## F5 O2 Pd1 (P1)
rev-vdW-DF2 results
optical reflectance for 589 nm light: 30.28 %
n at 589 nm: 1.560
589 nm extinction coefficient: 1.548
n at 193 nm: 0.193
193 nm extinction coefficient: 0.746

## KCO$_{2}$H (Cmcm)
r2SCANh results
optical reflectance for 589 nm light: 4.227 %
n at 589 nm: 1.518
589 nm extinction coefficient: 0.000
n at 193 nm: 1.764
193 nm extinction coefficient: 0.008

## Ga2 In1 Ru8 Ti2 Zn3 (I4/mmm)
PBEsol results
optical reflectance for 589 nm light: 48.50 %
n at 589 nm: 3.637
589 nm extinction coefficient: 2.597
n at 193 nm: 1.458
193 nm extinction coefficient: 2.013

## Rh1 V5 Zn2 (P-4m2)
r2SCAN results
optical reflectance for 589 nm light: 60.60 %
n at 589 nm: 3.373
589 nm extinction coefficient: 3.889
n at 193 nm: 1.187
193 nm extinction coefficient: 2.244

## 1T-TiSe$_{2}$
r2SCAN+D3(BJ) results
optical reflectance for 589 nm light: 38.00 %
n at 589 nm: 2.042
589 nm extinction coefficient: 1.980
n at 193 nm: 1.054
193 nm extinction coefficient: 1.635
observed: refractive index 5.92

## Bi2 S2 Te1 (I4/mmm)
r2SCAN results
optical reflectance for 589 nm light: 55.06 %
n at 589 nm: 5.229
589 nm extinction coefficient: 2.782
n at 193 nm: 1.278
193 nm extinction coefficient: 1.727

## As1 B4 N2 Sb1 (P-4m2)
r2SCAN results
remark: doubtful
optical reflectance for 589 nm light: 23.46 %
n at 589 nm: 2.856

## In3Al3As5Sb (P3m1)
MS-B86bl results
optical reflectance for 589 nm light: 37.12 %
n at 589 nm: 4.027
589 nm extinction coefficient: 0.590
n at 193 nm: 1.071
193 nm extinction coefficient: 2.396